First-principles data

Task: estimate the HSE06-D3//r²SCAN+rVV10 result for Cl$_{2}$ adsorbed on Si(110)-(1×1)-H with monolayer H termination of the top Si atoms (coverage 0.80 per nm², reacted: split into 2 × Cl (on Si), 1 Cl-Cl bond opened) (remark: not checked against measurements; other products may be lower).
Answer: reactive adsorption energy from the gas (negative if exothermic) -3.13 eV

Q: What does r²SCAN+rVV10 give for CO2 adsorbed on amorphous SiO2 with 4.1 Si-CH3 per nm² (coverage 0.69 per nm², reacted: C2H3O2 (with CH3 from the surface, on Si)) (remark: not checked against measurements; one small patch, and a learned potential made the glass; other products may be lower)?
A: The reactive adsorption energy from the gas (negative if exothermic) is -0.82 eV.

Task: estimate the rev-vdW-DF2//r²SCAN+rVV10 result for hexafluorobutadiene adsorbed on fluorinated monoclinic HfO2(001), with 7.6 bridging F per nm² (coverage 0.95 per nm², reacted: split into C4F5 (on Hf and O) and F (on Hf), 1 C-F bond opened) (remark: not checked against measurements; one of several forms of this termination; the surface is metastable, as it has a lower form; other products may be lower).
Answer: reactive adsorption energy from the gas (negative if exothermic) -1.83 eV